Computed values

cobalt hydroxide (C2/m, No. 12) was studied in r²SCAN+U+rVV10, where its electron effective mass m$_{e}$* at 3° from a equals 0.40 m0, its effective electron mass in the b direction equals 0.45 m0 and its m$_{e}$* at 3° from the ab-plane normal equals 0.47 m0.